formula & symmetry & theory & bulk modulus [GPa] \\
\hline
MgZrTa & Cmme, orthorhombic & DFT-r2SCAN & 84 \\
In3GaSe2S2 & Cm & rVV10 & 30 \\
Cd3ZnS3Te & R3m, rhombohedral & vdW-DF & 50 \\
In3Al2As2NP2 & Cm, monoclinic & PET-OMAD-S (machine-learned potential) & 74 \\